First-principles data

Q: What does HSE06 give for the P_Si–H complex near the interface between SiO$_2$ and the polar faces of 4H-SiC (3.2 Å into the 4H-SiC from interface 1, the Si face, (0001), of 4H-SiC against SiO2) (remark: one site in one model; not checked against measurements)?
A: The energy gained by moving H from an interstitial site 7.0 Å into 4H-SiC to the bound site, E$_F$ at the gap centre of 4H-SiC is 0.15 eV and the energy to release H into an interstitial site 7.0 Å into 4H-SiC, Fermi level at the 4H-SiC conduction-band minimum is 0.61 eV.